Calculations on cubic PbS (111) on a rhombohedral TlBiS2 (0001) substrate, coincidence cell 2 with r2SCAN+rVV10 yield a work of separation of 0.805 J/m², a shortest distance across of 3.02 Å and an interface dipole of -0.0667 eV.
Calculations on hexagonal AuSn (10-11) on a cubic NaBr (100) substrate with r2SCAN+rVV10 (remark: this method failed a lab check: work of separation) yield a work of separation of 0.357 J/m².
With r2SCAN+rVV10, we obtain for C2/m Ga2O3(100) on P-4m2 Ga2AsP(100) [zincblende (110)] a work of separation of 0.417 J/m², a shortest distance across of 2.13 Å and an interface dipole of -0.000546 eV.
Calculations on 4H-CdBr2 (0001) [4H polytype] on a trigonal TiS2 (0001) substrate with r2SCAN+rVV10 yield a work of separation of 0.222 J/m², a shortest distance across of 3.46 Å and an interface dipole of -0.154 eV.
Calculations on Fm-3m LiF(100) on P4/nmm AcOCl(001) with r2SCAN+rVV10 yield a work of separation of 0.207 J/m², a shortest distance across of 2.63 Å and an interface dipole of -0.741 eV.
Calculations on Ia-3 Pr2O3(110) on P-43m Cu3TaS4(110) with r2SCAN+rVV10 yield a work of separation of 1.04 J/m², a shortest distance across of 1.86 Å and an interface dipole of -1.47 eV.
Calculations on I4/mmm Ba2ZrO4(001) on P-3m1 Ba5Nb4O15(0001) with r2SCAN+rVV10 yield a work of separation of 0.729 J/m², a shortest distance across of 2.53 Å and an interface dipole of 0.125 eV.
Calculations on cubic SrMg (100) on a cubic NaBr (100) substrate with r2SCAN+rVV10 (remark: this method failed a lab check: work of separation) yield a work of separation of 0.458 J/m².
Calculations on cubic C (110) on a zinc-blende BN (110) substrate with r2SCAN+rVV10 yield a work of separation of 7.44 J/m² and a shortest distance across of 1.53 Å.
Calculations on tetragonal BiOBr (001) on a tetragonal AlInP2 (001) [zincblende (100)] substrate with r2SCAN+rVV10 yield a work of separation of 0.409 J/m², a shortest distance across of 3.11 Å and an interface dipole of -0.147 eV.
With r2SCAN+rVV10, we obtain for α-CaF2 (110) on a tetragonal Ga2AsP (001) [zincblende (100)] substrate, coincidence cell 4 a work of separation of 0.650 J/m², a shortest distance across of 1.97 Å and an interface dipole of -2.13 eV.
Calculations on face-centered cubic Pt (100) on a cubic PdCu3 (100) substrate with r2SCAN+rVV10 yield a work of separation of 4.26 J/m², a shortest distance across of 2.47 Å and a contact potential of 1.20 eV.
With r2SCAN+rVV10, we obtain for cubic PbF2 (111) on a hexagonal WSe2 (0001) substrate a work of separation of 0.300 J/m², a shortest distance across of 3.24 Å and an interface dipole of 0.0753 eV.
Calculations on Fd-3m HfW2(111) on P63/mmc K3Sb(0001) with r2SCAN+rVV10 (remark: this method failed a lab check: work of separation) yield a work of separation of 1.25 J/m².
Calculations on cubic Fe4N (110) on an orthorhombic YAlO3 (001) substrate with r2SCAN+rVV10 (remark: this method failed a lab check: work of separation) yield a work of separation of 2.26 J/m².
Calculations on pyroxene-type BiGaO3 (001) on a cubic Si (110) substrate with r2SCAN+rVV10 yield a work of separation of 1.64 J/m², a shortest distance across of 1.69 Å and an interface dipole of -0.182 eV.